Computed values

Ba3V4S13 (space group C2/c) by r2SCAN+rVV10 → nearest neighbours (V–S) 2.07 Å, nearest neighbours (Ba–S) 3.12 Å
InCuPr (space group P-62m) by DFT-r2SCAN → nearest neighbours (Cu–In) 2.79 Å, nearest neighbours (Pr–Cu) 3.09 Å
Ni2TiAl (space group Fm-3m) by DFT-r2SCAN → nearest neighbours (Ni–Al) 2.53 Å, nearest neighbours (Ni–Ti) 2.53 Å
PdPbCs2F6 (space group Fm-3m) by DFT-r2SCAN → nearest neighbours (Pd–F) 2.19 Å, nearest neighbours (Pb–F) 2.41 Å, nearest neighbours (Cs–F) 3.25 Å
C7H12AlBCl6N2 (space group P2_1) by r2SCAN+rVV10 → nearest neighbours (H–C) 1.08 Å, nearest neighbours (N–C) 1.36 Å, nearest neighbours (B–C) 1.54 Å, nearest neighbours (B–Cl) 1.74 Å, nearest neighbours (Al–Cl) 2.13 Å
Sn3Au4CuSr2 (space group P-4m2) by DFT-r2SCAN → nearest neighbours (Au–Sn) 2.68 Å, nearest neighbours (Cu–Au) 2.68 Å, nearest neighbours (Sr–Sn) 3.56 Å
IrFeRbO6 (space group C2) by r2SCAN+U → nearest neighbours (Ir–O) 1.80 Å, nearest neighbours (Fe–O) 1.83 Å, nearest neighbours (Rb–O) 2.86 Å
Ni4LaSb12 (space group Im-3) by DFT-r2SCAN → nearest neighbours (Ni–Sb) 2.59 Å, nearest neighbours (La–Sb) 3.46 Å
Ca5Sr12Ba (space group C2/m) by DFT-r2SCAN → nearest neighbours (Sr–Ca) 4.12 Å, nearest neighbours (Sr–Sr) 4.18 Å, nearest neighbours (Ba–Ca) 4.22 Å
PuLa2O6 (space group Immm) by r2SCAN+U → nearest neighbours (Pu–O) 2.12 Å, nearest neighbours (La–O) 2.41 Å
Ir6MnTi5 (space group Immm) by DFT-r2SCAN → nearest neighbours (Ti–Ir) 2.60 Å, nearest neighbours (Mn–Ir) 2.76 Å
SnNiLa (space group C2/m) by DFT-r2SCAN → nearest neighbours (Ni–Sn) 2.57 Å, nearest neighbours (La–Ni) 2.71 Å
Al7Cr (space group Fm-3m) by DFT-r2SCAN → nearest neighbours (Al–Al) 2.80 Å, nearest neighbours (Cr–Al) 2.80 Å
SiP2O7 (silicon pyrophosphate) (space group P6_3/m) by DFT-r2SCAN → nearest neighbours (P–O) 1.51 Å, nearest neighbours (Si–O) 1.77 Å
AuPdSr (space group Imma) by DFT-r2SCAN → nearest neighbours (Au–Au) 2.82 Å, nearest neighbours (Pd–Au) 2.83 Å, nearest neighbours (Sr–Pd) 3.30 Å
CaAl2TiO6 (space group C2/c) by DFT-r2SCAN → nearest neighbours (Al–O) 1.79 Å, nearest neighbours (Ti–O) 1.82 Å, nearest neighbours (Ca–O) 2.37 Å
AuSr4N (space group I4_1/a) by DFT-r2SCAN → nearest neighbours (Sr–N) 2.42 Å, nearest neighbours (Sr–Au) 3.31 Å
Ga2AuLiSe4 (space group I-4) by DFT-r2SCAN → nearest neighbours (Ga–Se) 2.42 Å, nearest neighbours (Li–Se) 2.54 Å, nearest neighbours (Au–Se) 2.61 Å
NpIn3F7 (space group Cm) by DFT-r2SCAN → nearest neighbours (Np–F) 2.13 Å, nearest neighbours (In–F) 2.33 Å
CuRh (space group Pmmn) by DFT-r2SCAN → nearest neighbours (Rh–Cu) 2.60 Å
Co9MgY2 (space group R3m) by DFT-r2SCAN → nearest neighbours (Co–Co) 2.38 Å, nearest neighbours (Mg–Co) 2.86 Å, nearest neighbours (Y–Co) 2.88 Å
SnIn6Te10 (space group C2) by r2SCAN+rVV10 → nearest neighbours (In–Te) 2.75 Å, nearest neighbours (Sn–Te) 3.12 Å
Li6RbSbO6 (space group R-3m) by DFT-r2SCAN → nearest neighbours (Li–O) 1.95 Å, nearest neighbours (Sb–O) 2.02 Å, nearest neighbours (Rb–Li) 2.97 Å
BiCsBrF3 (space group C2/m) by DFT-r2SCAN → nearest neighbours (Bi–F) 2.09 Å, nearest neighbours (Cs–F) 3.00 Å, nearest neighbours (Bi–Br) 3.03 Å